Computed values

Zr11Te8 [P2/m] by r²SCAN+rVV10 → energy of formation -0.9 eV/atom
PdPtAg [Imm2] by DFT-r2SCAN → energy of formation 0.0 eV/atom
Ir5SiSb2 [I4/mcm] by DFT-r2SCAN → energy of formation 0.1 eV/atom
RaSrSn2O6 [Fm-3m] by DFT-r2SCAN → energy of formation -2.4 eV/atom
ordered GaSb0.25As0.75 [Pmn2_1] by r²SCAN+rVV10 → energy of formation -0.4 eV/atom
BiScO3 [R-3] by r²SCAN+D4 → energy of formation -2.5 eV/atom
Na2CdBr2F2 [I4/mmm] by rev-vdW-DF2 → energy of formation -1.9 eV/atom
CaYTi4Si2 [Amm2] by DFT-r2SCAN → energy of formation -0.4 eV/atom